DFT results

Q: What does RPBE on r2SCAN geometries give for Cr migration by the vacancy mechanism in TiSi2 in Cmcm (on Ti's site, paired with a vacancy of Ti, axes a < c < b)?
A: The magnetic moment of Cr in the lowest-energy state is 1.22 μB.

Task: estimate the PBEsol on r2SCAN geometries result for vacancy-mediated migration of Cr in trimolybdenum silicide (Mo3Si) in Pm-3n, No. 223 (substitutional on the Mo site, paired with V_Mo).
Answer: magnetic moment of Cr in the lowest-energy state 0 μB

Task: estimate the optB86b-vdW on r2SCAN geometries result for vacancy-mediated migration of Cr in ditantalum nitride (Ta2N) in P-31m, No. 162 (substitutional on the Ta site, paired with V_Ta).
Answer: magnetic moment of Cr in the lowest-energy state 1.20 μB